[PBE] Ga6AlN7 (No. 12) (remark: doubtful): mean electronic dielectric constant ε_∞ = 7.964, long-wavelength refractive index n_∞ averaged over polarisation directions = 2.822
[PBEsol] Al4AsSb3 (No. 121), -2.4% biaxial strain in the (001) plane (remark: doubtful): mean electronic dielectric constant ε_∞ = 11.42, long-wavelength refractive index n_∞ averaged over polarisation directions = 3.380